DFT results

Crystal	Symmetry	System	Method	Strain normal to the (110) plane [%]
Nb2Co	I4/mcm	+3% biaxial strain in the (110) plane	DFT-r2SCAN	-3.698